Formula	Case	Theory	Remark	Result
O vacancy with added H near the interface of amorphous Al$_2$O$_3$ on ZnO(11$\bar{2}$0)	within ZnO, 0.5 Å from interface no. 1	r²SCAN	one site in one model; the passivant doesn't stay bonded at the defect; its depth differs with its charge; not checked against measurements	passivation reaction energy (negative if exothermic) exchanging atoms with H2 molecules (Fermi level at mid-gap of ZnO) -1.32 eV
In on Si's site with added H near the interface of Si4O5N2 on Si(001)	3.4 Å into the Si from interface 1	r²SCAN	one site in one model; not checked against measurements	passivation reaction energy (negative if exothermic) exchanging atoms with H2 molecules (Fermi level at mid-gap of Si) 0.16 eV
B_Si + H near the SiO$_2$/Si(001) interface (model 2)	8.0 Å deep in Si, measured from interface 1	HSE	one site in one model; not checked against measurements	passivation reaction energy (negative if exothermic) exchanging atoms with H2 molecules (Fermi level at mid-gap of Si) 0.55 eV
O on N's site with added H near the interface of Al2O3 on GaN(0001)	in the GaN, 4.1 Å away from interface 1 with Al$_2$O$_3$, gallium face (0001)	HSE	one site in one model; the passivant doesn't stay bonded at the defect; its depth differs with its charge; not checked against measurements	passivation reaction energy (negative if exothermic) exchanging atoms with H2 molecules (Fermi level at mid-gap of GaN) 0.40 eV
C vacancy decorated with H near the interface of a SiO$_2$ overlayer on the polar faces of 4H-SiC	3.8 Å deep in 4H-SiC, interface 1, Si-face (0001) 4H-SiC/SiO$_2$	r²SCAN	one site in one model; not checked against measurements	passivation reaction energy (negative if exothermic) exchanging atoms with H2 molecules (Fermi level at mid-gap of 4H-SiC) -0.43 eV
Si vacancy with added 2 H near the interface of HfO2/SiO2 on Si0.75Ge0.25(001) strained to Si	depth 3.1 Å in Si$_{0.75}$Ge$_{0.25}$ from interface 1, upper Si$_{0.75}$Ge$_{0.25}$(001)/SiO$_2$ interface	r²SCAN	one site in one model; the defect moves or rebonds away from this site; not checked against measurements	passivation reaction energy (negative if exothermic) exchanging atoms with H2 molecules (Fermi level at mid-gap of Si0.75Ge0.25) -1.54 eV
Si vacancy with added 4 H near the interface of SiO$_2$ on Si$_{0.75}$Ge$_{0.25}$(001) strained to Si	within Si$_{0.75}$Ge$_{0.25}$, 3.5 Å from interface no. 1	r²SCAN	one site in one model; a nearby site is lower; a lower state of another sort isn't counted; includes a wider rearrangement of the stack; not checked against measurements	passivation reaction energy (negative if exothermic) exchanging atoms with H2 molecules (Fermi level at mid-gap of Si0.75Ge0.25) -2.68 eV
Al on Ga's site with added H near the interface of amorphous SiO2 on β-Ga2O3(-201)	2.5 Å deep, β-Ga$_2$O$_3$ side of interface 1	HISS	one site in one model; not checked against measurements	passivation reaction energy (negative if exothermic) exchanging atoms with H2 molecules (Fermi level at mid-gap of β-Ga2O3) -1.34 eV